Relaxed structures from a DFT study of interstitial Li at the Ga core of the perfect 60° dislocation in GaAs (F-43m)

They can include metastable forms and reference structures, such as a clean host or a free molecule. Learned potentials proposed many of the starting structures, and made any amorphous part.

The defect in the dipole's cell (As288Ga288Li, charge +1), relaxed in r2SCAN:
577
Lattice="18.9511 -19.7375 -0.8986 22.6495 19.7375 0.508 0 0 16.0337" pbc="T T T"
As 24.818 -0.435 -0.229
As 23.015 -3.709 0.013
Ga 18.336 -2.88 -0.001
Ga 25.319 -2.871 0.015
Ga 23.183 -6.171 0.141
As 16.101 -3.753 0.087
As 20.653 -16.858 0.21
Ga 23.035 -16.023 0.207
As 23.194 -13.556 0.236
As 25.608 -10.274 0.231
Ga 20.934 -9.449 0.222
As 20.876 -6.99 0.163
As 27.957 -6.923 0.207
Ga 16.27 -6.192 0.224
As 30.326 -3.442 0.19
Ga 16.186 -16.008 0.266
As 16.283 -13.563 0.326
Ga 25.559 -12.765 0.252
Ga 18.595 -12.732 0.265
As 18.628 -10.279 0.267
Ga 27.954 -9.444 0.271
Ga 30.298 -6.006 0.273
Ga 14.073 -9.474 0.386
As 14.013 -7.054 0.391
Ga 11.644 -3.018 0.419
As 11.138 -0.643 0.389
As 11.787 -10.28 0.513
Ga 32.855 -2.796 0.489
Ga 9.474 -6.368 0.623
As 7.16 -7.045 0.727
As 9.47 -3.987 0.748
As 40.44 -0.442 0.664
As 33.534 -0.338 0.74
Ga 36.034 0.349 0.679
As 36.506 2.851 0.837
Ga 5.171 -2.856 0.877
Li 34.098 2.16 0.947
Ga 1.213 0.443 1.048
Ga 32.07 4.034 1.018
Ga 34.45 7.056 0.96
As 5.715 -0.441 1.075
Ga 8.141 0.332 1.071
As 8.825 2.744 1.139
As 29.871 3.115 1.144
As 32.125 6.404 1.064
As 11.315 6 1.25
Ga 27.553 7.081 1.242
Ga 29.809 10.287 1.165
Ga 11.358 3.448 1.265
Ga 13.651 6.919 1.326
As 13.656 9.441 1.275
As 27.519 9.499 1.259
Ga 16 10.265 1.348
Ga 25.329 13.589 1.341
Ga 25.436 3.746 1.41
As 18.402 6.15 1.406
As 25.308 6.189 1.353
Ga 20.707 6.98 1.402
As 20.667 9.441 1.375
Ga 22.97 10.28 1.351
As 23.026 12.737 1.38
As 16.062 12.756 1.353
Ga 18.423 13.545 1.396
As 25.503 16.04 1.421
As 14.444 -0.545 1.546
As 16.25 2.832 1.461
As 23.205 2.859 1.502
Ga 18.551 3.684 1.49
As 18.625 16.011 1.458
Ga 21.001 16.858 1.466
As 21.361 -0.442 1.75
Ga 16.673 0.384 1.667
Ga 23.615 0.421 1.732
As 28.266 -0.362 1.773
As 19.52 -3.716 2.025
Ga 21.794 -2.881 1.987
Ga 30.253 0.905 2.036
As 26.603 -3.658 2.064
Ga 14.932 -2.929 2.074
Ga 28.945 -2.775 2.128
Ga 19.552 -16.017 2.223
Ga 22.048 -12.731 2.241
As 22.096 -10.266 2.229
Ga 24.427 -9.452 2.225
As 17.423 -7.011 2.228
As 24.39 -6.976 2.162
Ga 19.701 -6.17 2.16
Ga 26.716 -6.139 2.187
As 17.21 -16.885 2.265
As 19.716 -13.56 2.263
As 29.118 -10.32 2.294
Ga 17.489 -9.455 2.277
As 31.474 -6.892 2.309
Ga 15.191 -12.72 2.351
As 15.202 -10.289 2.376
Ga 12.872 -6.261 2.413
As 12.75 -3.85 2.402
Ga 10.639 -9.515 2.542
Ga 33.85 -6.132 2.453
As 34.011 -3.639 2.51
As 10.614 -7.119 2.6
Ga 36.457 -2.888 2.573
As 37.006 -0.461 2.716
Ga 39.384 0.416 2.683
Ga 6.071 -6.205 2.756
Ga 8.46 -3.095 2.794
Ga 32.532 0.711 2.813
As 6.157 -3.775 2.857
Ga 35.476 3.807 2.89
As 35.544 6.222 2.942
As 2.279 -0.416 3.047
As 33.135 3.12 3.012
As 9.051 -0.729 3.097
Ga 4.658 0.437 3.077
As 5.21 2.865 3.108
Ga 7.658 3.621 3.138
Ga 30.981 7.136 3.098
Ga 28.74 3.915 3.175
As 7.762 6.113 3.162
As 28.71 6.319 3.23
Ga 10.141 6.887 3.233
As 30.961 9.532 3.15
As 12.667 2.704 3.307
As 24.109 9.457 3.348
Ga 12.487 10.312 3.259
Ga 26.389 10.308 3.28
As 26.423 12.743 3.329
Ga 13.144 0.233 3.427
As 26.586 2.914 3.423
Ga 14.986 3.633 3.422
As 14.877 6.12 3.354
As 21.879 6.159 3.411
Ga 17.203 6.963 3.397
Ga 24.155 7.009 3.361
As 17.177 9.441 3.361
Ga 19.506 10.258 3.38
As 19.571 12.724 3.398
Ga 21.899 13.561 3.394
Ga 24.435 16.889 3.441
As 19.762 2.856 3.519
Ga 22.034 3.703 3.491
As 22.098 16.02 3.461
As 17.897 -0.447 3.719
Ga 20.155 0.41 3.712
Ga 27.038 0.501 3.729
As 24.821 -0.434 3.78
As 23.015 -3.709 4.021
Ga 18.336 -2.88 4.007
Ga 25.319 -2.871 4.024
Ga 23.182 -6.172 4.15
As 16.1 -3.753 4.096
As 20.652 -16.859 4.22
Ga 23.033 -16.023 4.216
As 23.194 -13.557 4.245
As 25.608 -10.274 4.239
Ga 20.932 -9.45 4.231
As 20.876 -6.991 4.172
As 27.957 -6.922 4.216
Ga 16.27 -6.192 4.233
As 30.332 -3.439 4.201
Ga 16.133 -16.028 4.28
As 16.281 -13.577 4.338
Ga 25.558 -12.765 4.26
Ga 18.588 -12.736 4.275
As 18.627 -10.282 4.276
Ga 27.954 -9.443 4.279
Ga 30.297 -6 4.283
Ga 14.073 -9.475 4.396
As 14.013 -7.055 4.4
Ga 11.644 -3.018 4.427
As 11.138 -0.643 4.399
As 11.787 -10.284 4.521
Ga 32.862 -2.748 4.506
Ga 9.474 -6.367 4.632
As 7.16 -7.044 4.737
As 40.442 -0.441 4.68
Ga 35.912 0.443 4.707
As 9.47 -3.986 4.756
As 33.499 -0.321 4.756
Ga 5.171 -2.856 4.886
As 36.467 2.862 4.855
Ga 34.45 7.05 4.975
As 5.715 -0.441 5.083
Ga 8.142 0.332 5.079
Ga 1.213 0.443 5.059
As 8.825 2.745 5.148
Ga 32.098 4.002 5.08
As 32.131 6.381 5.072
As 29.886 3.102 5.154
Ga 29.808 10.289 5.178
Ga 11.358 3.448 5.273
As 11.315 6 5.258
Ga 13.65 6.919 5.334
Ga 27.553 7.081 5.254
As 13.656 9.442 5.284
As 27.519 9.499 5.268
Ga 25.435 3.746 5.422
As 18.402 6.151 5.415
As 25.308 6.189 5.362
Ga 20.707 6.98 5.411
As 20.667 9.441 5.384
Ga 15.999 10.267 5.356
Ga 22.97 10.28 5.36
As 23.026 12.737 5.389
As 16.061 12.757 5.362
Ga 18.423 13.545 5.407
Ga 25.329 13.589 5.35
As 25.503 16.04 5.429
As 16.25 2.832 5.469
As 23.204 2.859 5.511
Ga 18.551 3.685 5.498
As 18.624 16.009 5.473
Ga 20.999 16.859 5.475
As 14.444 -0.545 5.554
Ga 16.673 0.384 5.675
Ga 23.615 0.421 5.74
As 21.361 -0.442 5.757
As 28.271 -0.359 5.784
As 19.52 -3.717 6.033
Ga 21.794 -2.882 5.995
As 26.603 -3.658 6.073
Ga 14.932 -2.929 6.082
Ga 28.945 -2.774 6.135
Ga 30.26 0.902 6.094
Ga 19.544 -16.019 6.231
Ga 22.045 -12.732 6.249
As 22.096 -10.267 6.237
Ga 24.426 -9.453 6.233
As 17.423 -7.012 6.237
As 24.39 -6.977 6.17
Ga 19.701 -6.17 6.168
Ga 26.716 -6.139 6.196
As 17.205 -16.883 6.268
As 19.714 -13.562 6.271
As 29.118 -10.32 6.302
Ga 17.488 -9.456 6.285
As 31.475 -6.89 6.317
Ga 15.188 -12.723 6.357
As 15.203 -10.291 6.384
Ga 12.872 -6.262 6.422
As 12.75 -3.851 6.41
Ga 10.64 -9.517 6.55
Ga 33.851 -6.126 6.461
As 34.011 -3.638 6.513
As 10.614 -7.12 6.608
Ga 36.449 -2.868 6.577
As 36.973 -0.435 6.694
Ga 39.359 0.422 6.686
Ga 6.071 -6.204 6.765
Ga 8.46 -3.095 6.803
Ga 32.564 0.73 6.805
As 6.157 -3.775 6.865
Ga 35.47 3.798 6.877
As 33.181 3.082 6.998
As 35.545 6.216 6.955
As 9.051 -0.729 7.106
As 2.279 -0.416 7.057
Ga 4.659 0.437 7.087
As 5.209 2.865 7.116
Ga 7.658 3.621 7.146
Ga 30.989 7.128 7.105
Ga 28.748 3.909 7.178
As 7.762 6.113 7.17
As 28.715 6.314 7.237
Ga 10.14 6.888 7.242
As 30.963 9.526 7.157
As 12.667 2.704 7.316
Ga 12.486 10.314 7.267
Ga 26.389 10.308 7.289
As 26.423 12.742 7.337
Ga 13.145 0.233 7.436
As 26.589 2.913 7.431
Ga 14.986 3.634 7.43
As 14.877 6.12 7.362
As 21.879 6.158 7.42
Ga 17.203 6.964 7.405
Ga 24.155 7.008 7.37
As 17.177 9.442 7.369
As 24.109 9.456 7.356
Ga 19.506 10.259 7.389
As 19.571 12.724 7.408
Ga 21.899 13.562 7.403
Ga 24.434 16.889 7.449
As 19.761 2.856 7.528
Ga 22.032 3.703 7.499
As 22.098 16.02 7.47
As 17.897 -0.447 7.727
Ga 20.156 0.41 7.72
Ga 27.035 0.498 7.734
As 24.818 -0.435 7.789
As 23.015 -3.709 8.029
Ga 18.336 -2.88 8.015
Ga 25.319 -2.871 8.032
As 16.1 -3.754 8.104
As 20.649 -16.859 8.227
Ga 23.031 -16.024 8.224
As 25.608 -10.274 8.248
Ga 20.931 -9.451 8.239
As 20.875 -6.991 8.18
As 27.958 -6.922 8.224
Ga 16.27 -6.192 8.241
Ga 23.182 -6.172 8.158
As 30.335 -3.437 8.207
Ga 16.13 -16.032 8.285
As 16.281 -13.579 8.344
As 23.193 -13.557 8.253
Ga 25.557 -12.765 8.268
Ga 18.586 -12.737 8.283
As 18.627 -10.283 8.284
Ga 27.954 -9.442 8.287
Ga 30.298 -5.997 8.29
Ga 14.072 -9.476 8.403
As 14.013 -7.056 8.408
Ga 11.644 -3.018 8.436
As 11.139 -0.644 8.407
As 11.787 -10.285 8.53
Ga 32.869 -2.743 8.511
Ga 9.474 -6.368 8.641
As 7.16 -7.045 8.744
As 40.43 -0.437 8.68
Ga 35.916 0.443 8.71
As 9.47 -3.987 8.765
As 33.505 -0.321 8.758
Ga 5.171 -2.855 8.894
As 36.466 2.866 8.856
Ga 32.133 3.977 9.024
Ga 34.446 7.05 8.979
As 5.717 -0.441 9.091
Ga 8.143 0.332 9.088
Ga 1.205 0.443 9.065
As 32.132 6.363 9.078
As 8.825 2.745 9.156
As 29.902 3.108 9.157
Ga 29.809 10.288 9.183
Ga 11.359 3.449 9.281
As 11.315 6.001 9.267
Ga 13.651 6.92 9.343
Ga 27.556 7.078 9.259
As 13.656 9.443 9.292
As 27.52 9.497 9.276
Ga 25.435 3.746 9.427
As 18.402 6.15 9.423
As 25.309 6.189 9.37
Ga 20.707 6.979 9.419
As 20.667 9.44 9.392
Ga 16 10.269 9.364
Ga 22.969 10.28 9.368
As 23.026 12.736 9.397
As 16.061 12.759 9.37
Ga 18.422 13.553 9.413
Ga 25.329 13.589 9.358
As 25.504 16.04 9.437
As 16.249 2.832 9.478
As 23.204 2.859 9.519
Ga 18.55 3.684 9.506
As 18.62 16.019 9.474
Ga 20.996 16.863 9.482
As 14.444 -0.545 9.563
Ga 16.673 0.384 9.684
Ga 23.615 0.421 9.749
As 21.361 -0.442 9.766
As 28.27 -0.359 9.789
As 19.52 -3.717 10.042
Ga 21.794 -2.882 10.003
As 26.603 -3.658 10.08
Ga 14.932 -2.929 10.09
Ga 28.945 -2.773 10.137
Ga 30.262 0.902 10.083
Ga 19.544 -16.019 10.239
As 22.096 -10.267 10.246
Ga 24.426 -9.453 10.241
As 17.423 -7.012 10.245
As 24.39 -6.977 10.178
Ga 19.701 -6.17 10.176
Ga 26.716 -6.139 10.203
As 17.204 -16.882 10.276
As 19.714 -13.562 10.279
Ga 22.045 -12.732 10.257
As 29.118 -10.32 10.31
Ga 17.488 -9.456 10.293
As 31.475 -6.889 10.324
Ga 15.188 -12.723 10.361
As 15.203 -10.291 10.392
Ga 12.872 -6.262 10.43
As 12.75 -3.851 10.419
Ga 33.851 -6.126 10.47
As 34.012 -3.637 10.521
Ga 10.64 -9.517 10.557
As 10.614 -7.121 10.617
Ga 36.449 -2.867 10.584
As 36.975 -0.435 10.7
Ga 39.359 0.422 10.693
Ga 6.071 -6.204 10.772
Ga 8.46 -3.095 10.811
Ga 32.563 0.727 10.802
As 6.157 -3.775 10.873
Ga 35.471 3.797 10.877
As 33.18 3.081 10.985
As 35.545 6.215 10.96
As 9.051 -0.729 11.115
As 2.28 -0.416 11.06
Ga 4.659 0.437 11.092
As 5.21 2.865 11.123
Ga 30.99 7.129 11.1
Ga 7.658 3.622 11.154
Ga 28.747 3.906 11.172
As 7.762 6.113 11.178
As 28.716 6.312 11.245
As 30.963 9.526 11.163
As 12.667 2.704 11.324
Ga 10.141 6.888 11.25
Ga 12.487 10.315 11.275
Ga 26.389 10.308 11.295
As 26.423 12.742 11.345
Ga 13.144 0.233 11.444
As 26.589 2.913 11.436
Ga 14.986 3.634 11.439
As 14.877 6.12 11.37
As 21.878 6.158 11.428
Ga 17.203 6.964 11.413
Ga 24.155 7.008 11.377
As 17.177 9.442 11.377
As 24.109 9.456 11.364
Ga 19.506 10.258 11.395
As 19.571 12.724 11.411
Ga 21.899 13.562 11.41
As 19.761 2.856 11.536
Ga 22.032 3.703 11.507
As 22.099 16.02 11.474
Ga 24.435 16.889 11.456
As 17.897 -0.447 11.736
Ga 20.155 0.41 11.728
Ga 27.037 0.499 11.738
As 24.82 -0.434 11.797
As 23.015 -3.709 12.038
Ga 18.336 -2.88 12.024
Ga 25.319 -2.871 12.039
As 16.1 -3.754 12.112
As 20.653 -16.859 12.233
Ga 23.034 -16.023 12.232
Ga 20.932 -9.45 12.247
As 20.876 -6.991 12.188
As 27.958 -6.922 12.231
Ga 16.27 -6.193 12.249
Ga 23.182 -6.172 12.166
As 30.334 -3.438 12.213
Ga 16.13 -16.029 12.29
As 23.194 -13.557 12.261
Ga 25.558 -12.765 12.277
Ga 18.588 -12.736 12.29
As 18.627 -10.282 12.292
As 25.609 -10.274 12.256
Ga 27.954 -9.442 12.295
Ga 30.298 -5.998 12.297
As 16.281 -13.578 12.35
Ga 14.072 -9.475 12.41
As 14.013 -7.055 12.416
Ga 11.644 -3.018 12.444
As 11.138 -0.643 12.416
As 11.788 -10.286 12.538
Ga 32.865 -2.744 12.515
Ga 9.474 -6.367 12.648
As 40.444 -0.441 12.679
Ga 35.913 0.444 12.71
As 7.16 -7.045 12.751
As 9.47 -3.987 12.773
As 33.504 -0.317 12.763
Ga 5.171 -2.856 12.903
As 36.465 2.864 12.862
Ga 32.096 4.001 12.964
Ga 34.451 7.048 12.984
As 5.715 -0.441 13.099
Ga 8.141 0.332 13.096
Ga 1.215 0.443 13.069
As 32.13 6.379 13.083
As 8.825 2.745 13.164
As 29.888 3.104 13.164
Ga 29.809 10.288 13.188
Ga 11.358 3.449 13.29
As 11.315 6 13.275
Ga 27.554 7.08 13.263
As 13.656 9.442 13.299
As 27.519 9.498 13.283
Ga 25.435 3.746 13.433
As 18.402 6.15 13.431
As 25.309 6.189 13.377
Ga 13.65 6.919 13.351
Ga 20.707 6.98 13.427
As 20.667 9.442 13.4
Ga 16 10.266 13.373
Ga 22.969 10.28 13.376
As 23.026 12.737 13.405
As 16.062 12.756 13.377
Ga 18.424 13.545 13.418
Ga 25.329 13.589 13.366
As 25.503 16.04 13.445
As 16.25 2.832 13.486
As 23.204 2.859 13.527
Ga 18.551 3.685 13.515
As 18.626 16.009 13.474
Ga 21.001 16.859 13.489
As 14.444 -0.545 13.571
Ga 16.673 0.384 13.692
As 21.361 -0.442 13.774
As 28.27 -0.359 13.799
Ga 23.614 0.421 13.756
Ga 21.794 -2.882 14.011
As 19.52 -3.716 14.05
As 26.603 -3.658 14.089
Ga 14.932 -2.929 14.099
Ga 28.944 -2.773 14.142
Ga 30.258 0.904 14.101
Ga 19.553 -16.016 14.246
Ga 24.427 -9.452 14.25
As 24.39 -6.976 14.187
Ga 19.701 -6.17 14.184
Ga 26.717 -6.139 14.211
As 17.212 -16.883 14.276
As 19.717 -13.56 14.286
Ga 22.048 -12.73 14.266
As 22.096 -10.266 14.254
As 29.118 -10.32 14.319
Ga 17.489 -9.455 14.301
As 17.423 -7.011 14.253
As 31.475 -6.891 14.331
Ga 15.19 -12.72 14.365
As 15.202 -10.289 14.4
Ga 12.872 -6.262 14.438
As 12.75 -3.851 14.427
Ga 33.851 -6.133 14.477
As 34.015 -3.641 14.521
Ga 10.64 -9.516 14.564
As 10.614 -7.12 14.625
Ga 36.46 -2.892 14.586
As 37.014 -0.465 14.669
Ga 39.39 0.417 14.695
Ga 6.071 -6.205 14.78
Ga 8.46 -3.095 14.819
Ga 32.567 0.731 14.804
As 6.157 -3.775 14.882
Ga 35.471 3.8 14.875
As 33.127 3.142 14.963
As 35.546 6.218 14.972
As 9.05 -0.729 15.123
As 2.278 -0.416 15.071
Ga 4.658 0.437 15.102
As 5.21 2.865 15.132
Ga 30.983 7.132 15.108
Ga 7.658 3.621 15.163
Ga 28.741 3.916 15.18
As 7.762 6.113 15.187
As 30.962 9.529 15.17
As 12.667 2.704 15.332
As 28.711 6.319 15.252
Ga 10.141 6.887 15.258
Ga 12.487 10.312 15.283
Ga 26.389 10.308 15.304
As 26.588 2.914 15.443
Ga 14.986 3.633 15.447
As 14.877 6.12 15.379
As 21.879 6.159 15.436
Ga 17.203 6.963 15.422
Ga 24.155 7.009 15.385
As 17.177 9.441 15.386
As 24.109 9.456 15.373
Ga 19.506 10.259 15.405
As 19.57 12.725 15.422
As 26.423 12.742 15.354
Ga 21.899 13.561 15.419
Ga 13.145 0.233 15.453
As 19.762 2.856 15.544
Ga 22.033 3.703 15.516
As 22.099 16.02 15.484
Ga 24.435 16.889 15.465
As 17.897 -0.447 15.744
Ga 20.156 0.41 15.737
Ga 27.033 0.498 15.748
